First-principles data

beta-V2O5 (space group P21/m), sheet, layer count 2 / PET-OMAD-S+D3(BJ) (machine-learned potential) / energy of cleavage: 0.47 J/m2
MoSe2 (space group P21/m), sheet, layer count 4 / r2SCAN+D3(BJ) / energy of cleavage: 0.43 J/m2